crystal & space group & functional & formation enthalpy [eV atom⁻¹] \\
\hline
Pt$_6$RhY$_4$Ge$_6$ & Im$\bar{3}$m & revTPSS & -1.0 \\
HfWO4 & Pmn21 & r2SCAN & -2.9 \\